Computed values

Q: What does LDA give for Cu6Ir3Pt (P-6m2) (pressurized to 6 GPa)?
A: The volume is 12.2 Å³ per atom.

Task: estimate the PBE result for FePd6Ag (P4/mmm).
Answer: volume 15.3 Å³ per atom